Q: What does r2SCAN on HSE06 geometries give for the point defect P_N in Ga1 N1 (charge +1, spin 1/2, about C1 symmetry, nucleus: N with 4 Ga at 1.93 to 1.97 Å, 3.2 Å from the atom with the most spin) (remark: the sign means little, as η is near 1)?
A: The e²Qq/h (¹⁴N) is 0.33 MHz.